First-principles data

PBEsol gives Mg2ScZrAu2Ag2 in P-4m2, #115 an average DOS within approximately ±0.4 eV of the Fermi level of 0.546 states/eV per atom. r2SCAN+D3(BJ) gives CuInO3 in R3m an average DOS within approximately ±0.4 eV of the Fermi level of 0.355 states/eV per atom. HISS gives Y2TaPd9 in P4/mmm an average DOS within approximately ±0.4 eV of the Fermi level of 0.118 states/eV per atom. r2SCAN+rVV10 gives the neutral Sr vacancy (site 2 of 2) in Sr2NiCu in R3m, #160 (28 atoms/cell) an average DOS within approximately ±0.4 eV of the Fermi level of 0.668 states/eV per atom. PBEsol predicts that D022 TiAl3 has an average DOS within approximately ±0.4 eV of the Fermi level of 0.449 states/eV per atom. HSE06 predicts that AgCu2TiS4 in I-42m has an average DOS within approximately ±0.4 eV of the Fermi level of 0.556 states/eV per atom. HSE06 gives a neutral Sr interstitial in Sr2AuAg3Al4 in P-4m2 (30-atom cell) an average DOS within approximately ±0.4 eV of the Fermi level of 0.359 states/eV per atom. OFR2 gives substitutional Nb in Pd (substitution level 1/27) an average DOS within approximately ±0.4 eV of the Fermi level of 1.423 states/eV per atom. r²SCAN predicts that Eu5Pd2 in C2/c, #15 has an average DOS within approximately ±0.4 eV of the Fermi level of 2.817 states/eV per atom, a spin polarization ratio near the Fermi energy of 83.24 % and a largest atomic spin magnetic moment of 6.617 μB. LAK predicts that D019 MoIr3 has an average DOS within approximately ±0.4 eV of the Fermi level of 0.587 states/eV per atom. HSE06 gives ScPdAuZn in F-43m, #216 an average DOS within approximately ±0.4 eV of the Fermi level of 0.387 states/eV per atom. r²SCAN gives substitutional Au in rhombohedral Sb in R-3m, #166 (substitution level 1/32) an average DOS within approximately ±0.4 eV of the Fermi level of 0.270 states/eV per atom. AM05 gives Cu3SbTe4 in Fmm2, #42 an average DOS within approximately ±0.4 eV of the Fermi level of 0.387 states/eV per atom. HSE06 gives a Sb-for-Pd substitution (site 2 of 2) in TiAl3-type Pd3In in I4/mmm, #139 (dopant: Sb, 16.7%) an average DOS within approximately ±0.4 eV of the Fermi level of 0.299 states/eV per atom. OFR2 predicts that Co3Si in P63/mmc (remark: doubtful: a missing or small moment may come from starting with too little spin, or none) has an average DOS within approximately ±0.4 eV of the Fermi level of 1.215 states/eV per atom. r²SCAN predicts that SrNiGe3 in I4mm, #107 has an average DOS within approximately ±0.4 eV of the Fermi level of 0.324 states/eV per atom. BEEF-vdW predicts that Sr2AgZn in Pm, #6 has an average DOS within approximately ±0.4 eV of the Fermi level of 0.746 states/eV per atom. HSE06 predicts that LaAg3Al2 in P6/mmm, #191 has an average DOS within approximately ±0.4 eV of the Fermi level of 0.461 states/eV per atom. PBEsol predicts that Sc2Co3Al in R-3m, #166 has an average DOS within approximately ±0.4 eV of the Fermi level of 1.263 states/eV per atom. r²SCAN gives Co3Pd2 in P6_3/mmc, #194 an average DOS within approximately ±0.4 eV of the Fermi level of 0.754 states/eV per atom, a spin polarization ratio near the Fermi energy of -63.14 % and a largest atomic spin magnetic moment of 2.112 μB. r2SCAN+rVV10 gives Co3In2O8 in C2/m an average DOS within approximately ±0.4 eV of the Fermi level of 0.431 states/eV per atom, a spin polarization ratio near the Fermi energy of -52.06 % and a largest atomic spin magnetic moment of 0.327 μB. PBEsol predicts that a neutral Ru vacancy (next to 2 Rh and 10 Ru) in Ru5Rh in R32 (24-atom cell) has an average DOS within approximately ±0.4 eV of the Fermi level of 0.950 states/eV per atom. HISS predicts that Au8In in I4/mmm, #139 has an average DOS within approximately ±0.4 eV of the Fermi level of 0.248 states/eV per atom. r2SCAN+SOC predicts that a Ge-for-Ga substitution in Sc10Ga3As3 in P-62m, #189 (substitution level 1/6) has an average DOS within approximately ±0.4 eV of the Fermi level of 0.629 states/eV per atom. r²SCAN predicts that Sr2Au4AgGa3 in C222, #21 has an average DOS within approximately ±0.4 eV of the Fermi level of 0.400 states/eV per atom. r²SCAN gives NbVAu in Cmmm, #65 an average DOS within approximately ±0.4 eV of the Fermi level of 0.728 states/eV per atom, a shear modulus (VRH average) of 58.98 GPa, a VRH-averaged elastic modulus E of 160.2 GPa, an E_mix (ref. Nb2Au and V2Au, both Fmmm) of 21.97 meV/atom, a VRH Poisson's ratio of 0.358 and an aggregate compressional wave velocity V_P of 4.777 km/s. r²SCAN predicts that RuIr3Co2 in P-1, #2 (remark: not the ground state) has an average DOS within approximately ±0.4 eV of the Fermi level of 1.093 states/eV per atom, a spin polarization ratio near the Fermi energy of -15.08 % and a largest atomic spin magnetic moment of 2.010 μB. BEEF-vdW predicts that ZrTi2Fe3 in P4/mmm, #123 has an average DOS within approximately ±0.4 eV of the Fermi level of 0.594 states/eV per atom. r²SCAN gives a Si-for-C substitution in Zr3CN2 in P-6m2, #187 (substitution level 1/6) an average DOS within approximately ±0.4 eV of the Fermi level of 0.263 states/eV per atom. r²SCAN predicts that neutral Bi on the Ca site in CaLa2CBi in P4/mmm, #123 (30 atoms/cell) has an average DOS within approximately ±0.4 eV of the Fermi level of 0.368 states/eV per atom. PBEsol gives Pb substituting for In (site 3 of 3) in NiIn6 in P4/mmm (1 in 24) an average DOS within approximately ±0.4 eV of the Fermi level of 0.494 states/eV per atom. LDA predicts that CoNiB2 in Amm2, #38 has an average DOS within approximately ±0.4 eV of the Fermi level of 0.482 states/eV per atom.